Computed values

dissociation of adsorbed Al(CH2CHCH2)I2 into adsorbed Al(CH2CHCH2)I and I on the Al/Ni-terminated NiAl(110) surface
functional: harmonic transition-state theory on RPBE//rev-vdW-DF2
log10 of the backward rate constant in s⁻¹ (300 °C, per site at unit coverages): 10.1
log10 of the reaction probability per collision from the gas (300 °C): -0.9